Simulation summary

Formula, Case, Theory, Remark, "Calculated post-reaction thin-slab bandgap (products adsorbed, surface states included) [eV]"
α-SiO2 (cristobalite) (101) functionalized with 4.9 OCH3 groups per nm², "etch step (*O)3Si(OCH3) + HF(g) → (*O)2SiF(OCH3) + *OH (HF breaking the Si-O back bond), 1.63 nm² cell", r2SCAN+rVV10, the product has a lower form, 6.15